DFT results

PBE gives Sc₃Ta₃Al₂N₂ (scandium tantalum aluminum nitride) [Amm2] (+3% uniaxial strain along [100]) a N(E) within ~0.2 eV of EF of 0.646 states/eV per atom. PBEsol predicts that ZrTaC₂ (zirconium tantalum carbide) [R-3m] (remark: doubtful: it includes the strain energy of another functional's geometry) has a ΔHf of -0.8 eV per atom.